Computed values

| Crystal | System | Method | Surface energy [J/m²] |
|---|---|---|---|
| rock salt LaSe | (110)-oriented surface, 4.3 Å thick | r2SCAN+D3(BJ) | 1.13 |